Simulation summary

With RPBE on r2SCAN geometries, we obtain for Zr-site Al in amorphous Zr61Ni39 (sample mean, one value per site) (remark: not checked against measurements; a learned potential made the glass; only 2 sites gave a value; sites were chosen for an easy hop of the host's atom) an activation barrier for a jump into an adjacent vacant Zr site of 1.09 eV.